Calculated properties

MgSiO3 [C2/m, no. 12], (100)-oriented surface, t_film = 18.5 Å; PBE+D3(BJ); ionization potential 7.70 eV